{"formula": "bare Si(001) slab with the (2×1) reconstruction", "case": "band of the bend of GeH bonded to three Si (2 modes per cell) at the reacting site after the step SiH2Cl2(g) → SiHCl2* + H* (at neighbouring atoms of two dimers in one row (bare Ge and bare Ge)), cell area 2.4 nm²", "xc": "r2SCAN+rVV10", "remark": "the product may have lower forms", "harmonic wavenumber of the band's lowest mode [cm-1]": 572, "harmonic wavenumber of the band's highest mode [cm-1]": 576}